First-principles data

orthorhombic ordered W0.5Mo0.5Pt [Cmmm, orthorhombic] / DFT-r2SCAN / E_f: -0.23 eV atom⁻¹
orthorhombic CoPt [Pmma, orthorhombic] / DFT-HSE06 (remark: doubtful: the run may have ended in a false, metastable or unconverged electronic or spin state; without LO-TO splitting) / ω_max(Γ): 216 cm^-1
trigonal Ba2SrAs2 [P-3m1, trigonal] / WC / maximum zone-centre phonon frequency ω_max of the modelled cell: 148.4 cm^-1 / mixing energy relative to Sr3As2 and Ba3As2 in the P-3m1 structure: 27.40 meV per atom
orthorhombic Pb2CdS3 [Immm, orthorhombic] / GLLB-SC / calculated E_g: 1.22 eV
cubic V3Ir [Fm-3m, cubic] / DFT-r2SCAN / calculated E_g: 0.00 eV; vs experimental value: V3Ir (A15, Pm-3n): band gap = 0 eV (a metal, no gap)
cubic Sr3InO [Pm-3m, cubic], under biaxial strain of +2% in the (001) plane, other dimensions fixed / rev-vdW-DF2 / near-Fermi-level density of states (DOS, window half-width ≈ 0.2 eV): 0.931 states/eV per atom / E_strain: 5.505 meV per atom / half-trace of the in-plane stress tensor (compression negative): 1.549 GPa
LaInSi2 [P-3m1] / AM05 / near-Fermi-level density of states (DOS, window half-width ≈ 0.2 eV): 0.304 states/eV per atom
monoclinic ScBiO4 [C2/c, monoclinic], lattice fixed to that of YBiO4 / DFT-r2SCAN / wavenumber of the lowest-lying optical phonon at the Brillouin zone centre (negative if imaginary): 92.74 cm^-1
Sc2GaN3 [Pmmm] / PBEsol+SOC (remark: doubtful: it includes the strain energy of another functional's geometry) / E_f: -1.37 eV atom⁻¹
HfNbTi2N4 [Cmmm] / DFT-r2SCAN / E_f: -1.72 eV atom⁻¹
rhombohedral MgTiN2 [R-3m, rhombohedral], ε_biax = +3% in the (0001) plane / DFT-r2SCAN / calculated E_g: 0.77 eV
tetragonal LiO [P4_2/mnm, tetragonal], ε_biax = -3% in the (001) plane / DFT-PBEsol / E_strain: 3.852 meV per atom / half-trace of the in-plane stress tensor (compression negative): -1.679 GPa